Calculated properties

compound  symmetry  case  method  remark  result
RhSi  Pnma  dissolved Cd, rich limits set by the pure elements or spontaneous vacancies, ignoring other compounds  DFT-r2SCAN  not checked against measurements  Rh-rich equilibrium activation enthalpy of interstitial diffusion, with its most stable site as the zero of energy 4.75 eV; Si-rich equilibrium activation enthalpy of interstitial diffusion, with its most stable site as the zero of energy 4.59 eV
ZrN  No. 225  Fe dissolved, rich limits from the elemental reference phases or the onset of spontaneous vacancy formation, neglecting secondary compound phases  PBEsol on r2SCAN geometries  not checked against measurements  Zr-rich equilibrium activation enthalpy of interstitial diffusion, with its most stable site as the zero of energy 3.74 eV; N-rich equilibrium activation enthalpy of interstitial diffusion, with its most stable site as the zero of energy 5.80 eV
ZrC  No. 225  Ta dissolved, rich limits from the elemental reference phases or the onset of spontaneous vacancy formation, neglecting secondary compound phases  PBEsol on r2SCAN geometries  not checked against measurements  Zr-rich equilibrium activation enthalpy of interstitial diffusion, with its most stable site as the zero of energy 11.00 eV; C-rich equilibrium activation enthalpy of interstitial diffusion, with its most stable site as the zero of energy 11.97 eV